First-principles data

compound; functional; remark; adsorption energy relative to the free atom (negative = bound) [eV]
lone Co adatom on the Pd-alloyed Ru(0001) surface, with Pd in 25% of top-layer sites; RPBE; "the same calculation in r2SCAN+rVV10 missed its lab check on metal adatoms; the added element's arrangement is assumed"; -3.592
one adsorbed Pd atom on an Cu(110) substrate; r2SCAN+rVV10; this method missed its lab check on metal adatoms; -4.371
Ir/Al(111) (single adatom, 1.5% biaxial compression); GGA-PBEsol; the same calculation in r2SCAN+rVV10 missed its lab check on metal adatoms; -7.493
one adsorbed In atom on an Pt(100) substrate; RPBE; the same calculation in r2SCAN+rVV10 missed its lab check on metal adatoms; -3.742